γ-InSe (R3m) with N on 2% of the Se sites (3.4×10²⁰ cm⁻³), bulk layered crystal, periodic array of neutral dopants, site beside 3 In (in its layer's lower half, along z), at the undoped r2SCAN+rVV10 lattice, site symmetry 3m, no spin-orbit coupling
functional: r2SCAN on r2SCAN+rVV10 geometries
remark: not checked against measurements; another form is close in energy, and other methods may prefer it; its carriers are neither clearly free nor bound; the valence band edge is ill-defined
dopant-induced shift ΔE of the lowest-lying sublevel of the minority-spin valence-band edge: -0.229 eV
spectral weight of the lowest-lying minority-spin level derived from the valence-band edge: 42 %
doping-induced shift of the second-lowest level of the split valence band edge (minority spin): 0.228 eV
spectral weight of the next-to-lowest minority-spin level formed by the splitting of the top of the valence band: 56 %

reaction Ir(cod)(Cp)* → Ir(Cp)* + cod* on Ir(211), cod: 1,5-cyclooctadiene
functional: optB88-vdW//rev-vdW-DF2
remark: the same calculation in rev-vdW-DF2 missed its lab check; the barrier may be far too high, as the path may not begin at the reactant's lowest pose; only an estimate, as no saddle converged
ETS − E(gas-phase reactant): 0.75 eV